DFT results

Compound	Space group	System	Method	Result
Ga4 Ni3 Rh1 Y2	C222, No. 21	Fe at the Ni position (4-fold site), 1-in-9 replacement	SevenNet-l3i5 (machine-learned potential)	substitution energy 0.68 eV
TaNb4VC3	P3m1	-	optB88-vdW	density of states within about 0.4 eV of the Fermi level 0.525 states/eV per atom